Simulation summary

Compound, Theory, Ea from the adsorbed reactant [eV]
decomposition of surface-bound CH3CHC to surface-bound CH2CHC and hydrogen adatom on Ru(10-15), RPBE//rev-vdW-DF2, 0.12